Calculated properties

Task: estimate the r2SCAN ΔSCF on r2SCAN+rVV10 geometries result for a surface Ti atom (bonded to 5 O, and to O of the adsorbate; 0.9 Å below the adsorbate-free surface's top heavy atom; one of 2 alike) beside intact adsorbed Mo(CO)6 on bare anatase TiO2(101) (coverage 0.86 per nm²) (remark: its lab check passed, but had no case like this; less sure, as electrons probably drifted into a level that the hole pulls down; less sure for a transition metal in a compound).
Answer: Ti 2p3/2 chemical shift referenced to the substrate's own Ti 2p3/2 line -0.14 eV and screening component of the substrate-referenced titanium 2p3/2 binding-energy shift 0.18 eV

Task: estimate the r2SCAN ΔSCF on r2SCAN+rVV10 geometries result for a surface Ti atom (bonded to 8 Si, and to O and C of the adsorbate; level with the adsorbate-free surface's top heavy atom) beside intact adsorbed Mo(CO)6 on pristine C54 TiSi$_{2}$(001) (adsorption density 0.64 nm⁻²) (remark: its lab check passed, but had no case like this; the thin slab distorts; the surface is metastable, as it has a lower form; at best metastable, as a reacted form is lower).
Answer: Ti 2p3/2 chemical shift referenced to the substrate's own Ti 2p3/2 line 0.56 eV, Ti 2p3/2 core-level shift excluding final-state screening, relative to the same line of the substrate 0.88 eV and screening component of the substrate-referenced titanium 2p3/2 binding-energy shift -0.32 eV

Task: estimate the RPBE ΔSCF on r2SCAN+rVV10 geometries result for a surface Ti atom (bonded to 5 N and H, and to B of the adsorbate; 0.1 Å below the adsorbate-free surface's top heavy atom) beside the adsorbed product of the step BH3 → BH2* + H* on clean (100)-oriented TiN surface (adsorption density 0.86 nm⁻²) (remark: its lab check passed, but had no case like this; the product may have lower forms).
Answer: Ti 2p3/2 chemical shift referenced to the substrate's own Ti 2p3/2 line 0.11 eV

Q: What does HSE06 ΔSCF on r2SCAN+rVV10 geometries give for a Ti atom (in Cl3H5HfN3Ti; bonded to 2 N and 3 Cl, and to N of the surface) of the adsorbed product of the step Hf-N-H* + TiCl4 → Hf-N-TiCl3* + HCl (earlier: HfCl4 binds at N-H and loses Cl as HCl, then NH3 replaces the grafted group's Cl with NH2, releasing HCl (three times)) on β-Si3N4(0001) with 6.0 NH2 and 6.0 NH per nm² (coverage 0.67 per nm²) (remark: not checked against measurements; the product may have lower forms; less sure, as electrons probably drifted into a level that the hole pulls down; less sure for a transition metal in a compound)?
A: The Ti 2p3/2 binding energy shift relative to Ti bonded to 4 Cl in gas-phase TiCl$_{4}$ is -4.33 eV.

Task: estimate the PBEsol ΔSCF on r2SCAN+rVV10 geometries result for a Ti atom (bonded to 4 I, and to Si of the surface) of intact adsorbed TiI4 on bare Si(100), with buckled dimers (p(2×2)) (coverage 0.85 per nm²) (remark: not checked against measurements; at best metastable, as a reacted form is lower; less sure, as electrons probably drifted into a level that the hole pulls down; about the mean of a spin-split line; less sure for a transition metal in a compound).
Answer: core-level Ti 2p3/2 binding-energy shift (relative to Ti bonded to 4 I in gaseous titanium tetraiodide) -2.95 eV

Task: estimate the PBEsol ΔSCF on r2SCAN+rVV10 geometries result for a Ti atom (in C4H13N2OTi; bonded to O and 2 N, and to 2 O of the surface) of the adsorbed product of the step O-Ti(NMe2)3* + H2O → O-Ti(NMe2)2(OH)* + HNMe2 (earlier: Ti(NMe2)4 binds at O-H and loses NMe2 as HNMe2) on amorphous Ta$_{2}$O$_{5}$ with a surface OH density of 4.7 nm⁻² (adsorption density 0.79 nm⁻²) (remark: not checked against measurements; one small patch, and a learned potential made the glass; the surface is metastable, as it has a lower form; the product may have lower forms; less sure for a transition metal in a compound).
Answer: core-level Ti 2p3/2 binding-energy shift (relative to Ti bonded to 4 N in gaseous Ti(NMe2)4) 0.95 eV

Q: What does HSE06 ΔSCF on r2SCAN+rVV10 geometries give for a Ti atom (in Cl3Ti; bonded to 3 Cl, and to 3 O of the surface) of the adsorbed product of the step O-H* + TiCl4 → O-TiCl3* + HCl on hydroxylated hexagonal La$_{2}$O$_{3}$(0001) surface at a coverage of 10.0 OH nm⁻² (adsorption density 0.83 nm⁻²) (remark: not checked against measurements; one of several forms of this termination; the surface is metastable, as it has a lower form; the product may have lower forms; a little less sure, as it converged slowly; less sure for a transition metal in a compound)?
A: The Ti 2p3/2 binding energy shift relative to Ti bonded to 4 Cl in gas-phase TiCl$_{4}$ is -3.51 eV.